First-principles data

LAK run on trigonal Re2S2SeTe (space group P3m1) finished: density of states within about 0.4 eV of the Fermi energy = 0.755 states/eV per atom
HSE run on trigonal AlZnAuCuSc4 (space group P3m1), 3/3 SL finished: density of states within about 0.4 eV of the Fermi energy = 0.506 states/eV per atom
r²SCAN run on monoclinic Co2TeSeS2 (space group P2_1), 2/2 SL (remark: doubtful: the cells may be in different spin or electronic states, so their differences needn't come from the stated change) finished: density of states within about 0.4 eV of the Fermi energy = 0.763 states/eV per atom
r²SCAN run on tetragonal AuCuAgBr4 (space group I-4) finished: density of states within about 0.4 eV of the Fermi energy = 0.832 states/eV per atom
MS1 run on trigonal vanadium diselenide (space group P-3m1) (remark: not the ground state; doubtful) finished: density of states within about 0.4 eV of the Fermi energy = 0.616 states/eV per atom
r²SCAN run on Ta4W2TiAl (space group P4/mmm), 1 + 1 superlattice finished: density of states within about 0.4 eV of the Fermi energy = 0.841 states/eV per atom
r²SCAN run on rhombohedral Pt6CoFe (space group R-3m), 2/2 SL finished: density of states within about 0.4 eV of the Fermi energy = 0.759 states/eV per atom, spin polarisation of the electronic states near the Fermi level = -16.10 %, maximum site-projected spin moment = 3.554 μ_B, atomic orbital magnetic moment (most magnetic element) = 0.081 μ_B
r²SCAN run on Co4LiGaGe2 (space group P4/nmm), 2 + 2 superlattice finished: density of states within about 0.4 eV of the Fermi energy = 0.418 states/eV per atom, spin polarisation of the electronic states near the Fermi level = 26.09 %, maximum site-projected spin moment = 0.637 μ_B
r²SCAN run on hexagonal Nb2SiB (space group P6_3/mmc) finished: density of states within about 0.4 eV of the Fermi energy = 0.404 states/eV per atom
HSE run on monoclinic ordered YSn0.5Ge0.5 (space group C2/m), 4/4 SL finished: density of states within about 0.4 eV of the Fermi energy = 0.411 states/eV per atom
r²SCAN run on hexagonal AuEuAs (space group P6_3/mmc) finished: density of states within about 0.4 eV of the Fermi energy = 1.639 states/eV per atom, spin polarisation of the electronic states near the Fermi level = 96.21 %, maximum site-projected spin moment = 6.520 μ_B
LDA run on orthorhombic InAg (space group Pnma) finished: density of states within about 0.4 eV of the Fermi energy = 0.323 states/eV per atom
LDA run on orthorhombic CuFeNiCo (space group Pmn2_1), 2/2 SL finished: density of states within about 0.4 eV of the Fermi energy = 0.999 states/eV per atom, spin polarisation of the electronic states near the Fermi level = -47.12 %, maximum site-projected spin moment = 2.438 μ_B
GGA-PBEsol run on orthorhombic Sn2In2Ir (space group Aea2), 1/1 SL finished: density of states within about 0.4 eV of the Fermi energy = 0.476 states/eV per atom
PBEsol+SOC run on tetragonal SnInCu6 (space group P4/nmm), 2/2 SL finished: density of states within about 0.4 eV of the Fermi energy = 0.261 states/eV per atom
LDA run on Sr3Ca3Zn2 (space group Pmma), 2 + 2 superlattice finished: density of states within about 0.4 eV of the Fermi energy = 0.875 states/eV per atom